Formula  Symmetry  Method  Result
potassium cerium uranium sulfide (K2CeU2S6)  #12  r²SCAN+rVV10  electrons per atom (filled shells, K 3p) 6.0; band centre from the Fermi level (filled shells, K 3p) -14.73 eV; electrons per atom (filled shells, Ce 5d) 1.7; electrons per atom (filled shells, Ce 4f) 1.2; band centre from the Fermi level (filled shells, Ce 4f) -0.44 eV; electrons per atom (filled shells, U 6d) 2.1
niobium vanadium oxide (NbVO4)  #14  r²SCAN+U  electrons per atom (filled shells, Nb 4d) 2.5; band centre from the valence band top (filled shells, Nb 4d) -5.37 eV; electrons per atom (filled shells, V 3d) 3.1; band centre from the valence band top (filled shells, V 3d) -2.35 eV; electrons per atom (filled shells, O 2p) 4.9; band centre from the valence band top (filled shells, O 2p) -4.17 eV